## Ba2CuN2 (barium copper nitride) (#139), strontium at the barium position, site fraction 1/10
MACE-MPA-0 (machine-learned potential) results
substitution energy: -0.10 eV

## intermetallic Ta4Mo3 (#139), zirconium at the tantalum position (14-fold site), site fraction 1/20
PET-OMAD-S (machine-learned potential) results
substitution energy: 0.61 eV

## Y3SnTe2 (yttrium tin telluride) (#15), iodine at the tellurium position (site 2 of 2), site fraction 1/12
PET-OMat-S (machine-learned potential) results
substitution energy: 1.13 eV

## ordered In0.25Al0.75As0.25Sb0.75 (#38), gallium at the aluminum position (next to 1 As and 3 Sb), site fraction 1/12
DFT (r2SCAN) results
substitution energy: 0.18 eV

## Fe2AlGe (iron aluminum germanide) (#225), chromium at the iron position, site fraction 1/16
SevenNet-l3i5 (machine-learned potential) results
substitution energy: 0.42 eV

## RuPdGa2 (Fm-3m), Fe substituting for Ru, 1 in 8
r2SCAN+rVV10 results
substitution energy: 0.88 eV

## Al6C3N2 (#166), molybdenum at the aluminum position (next to 3 C), site fraction 1/18
GAM results
remark: doubtful: it includes the strain energy of another functional's geometry
substitution energy: 2.02 eV

## LiBaP (lithium barium phosphide) (#187), lanthanum at the barium position, site fraction 1/8
DFT-PBEsol results
substitution energy: 0.02 eV